Computed values

Calculations on Hf3 O16 V4 (space group P-1, no. 2) (temperature: 300) with Boltzmann equation in r2SCAN+U yield an average κ_lat (r2SCAN+U, 300 K) of 2.45 W/m-K, a lowest directional κL at 300 K (r2SCAN+U, phonon BTE) of 2.24 W/m-K, a κ_lat anisotropy ratio (max/min) at 300 K from BTE calculations using r2SCAN with a Hubbard U correction of 1.19, a r2SCAN+U average phonon linewidth-to-frequency ratio at 300 K of 2.5 % and a proportion of κ_lat due to intermode phonon tunnelling at 300 K (Boltzmann transport, r²SCAN+U) of 27.47 %.

Calculations on Al3 Si1(110) surface (space group Pm-3m, no. 221) with DFT (PBEsol) yield an E_surf of 0.9 J/m².

Calculations on the (110) surface of Ag2Se (space group I4132) with DFT (r2SCAN) (remark: perhaps lowered by a distortion) yield an E_surf of 0.3 J/m².

With DFT (r2SCAN), we obtain for Be3 O4 Zn1 (space group I-42m, no. 121) a cell volume per atom of 8 Å³ per atom.

With DFT (r2SCAN), we obtain for the (0001) surface of BeTaN2 (space group P63mc) an E_surf of 1.6 J/m².

With DFT (r2SCAN), we obtain for Al1 Ga1 Ge1 Hg1 P4(001) surface (space group P21, no. 4) an E_surf of 0.7 J/m².

With r2SCAN+rVV10, we obtain for In1 Sb10 Te1 (space group P3m1, no. 156) a cell volume per atom of 31 Å³ per atom.

With DFT (r2SCAN), we obtain for Cs2 Ga1 K1 O1 S2 (space group P21/c, no. 14) a magnetic moment of 0.0 μB/atom.

Calculations on Cs1 O6 V1 W1 (space group Cc, no. 9) with DFT (r2SCAN) yield a formation enthalpy of -2.5 eV per atom.

Calculations on Be1 Se2 Zn1(11-20) surface (space group R3m, no. 160) with r2SCAN+rVV10 yield an ionization potential of 6.0 eV.

With r2SCAN, quasi-harmonic to first order, we obtain for TiIrSbO6 (space group P42nm) an average linear CTE at 300 K (r2SCAN) of 3.4 ×10⁻⁶ K⁻¹, a r²SCAN mean coefficient of linear thermal expansion (CLTE) between 300 and 1000 K of 4.7 ×10⁻⁶ K⁻¹, a r2SCAN-calculated mean Grüneisen constant at 300 K of 0.85 and a r2SCAN thermal pressure coefficient at 300 K of 2.32 MPa/K.

With DFT (r2SCAN), we obtain for ordered IrSb2.25As0.75 (space group R3, no. 146) a density ρ of 9.12 g/cm³, an E_hull (compound itself excluded from the hull) of 30 meV atom⁻¹ and a cohesion energy of 4.15 eV per atom.

Calculations on Sr2LaO3 (space group C2/m) with r2SCAN+rVV10, for the best-conducting or the mean polarisation yield a lowest plasmon energy (best-conducting or mean polarization) of 2.15 eV.

With r2SCAN+rVV10, we obtain for ordered Sn0.5Ge0.5Se2 (space group I-4, no. 82) a bulk modulus K of 20 GPa.

With DFT (r2SCAN), we obtain for B2 Fe1 Ni3 (space group Fmm2, no. 42) (remark: the magnetic order is undecided) a magnetic moment of 0.5 μB/atom.

With DFT (r2SCAN), we obtain for O3 Rh2 (space group Ia-3, no. 206) a magnetic moment of 0.0 μB/atom.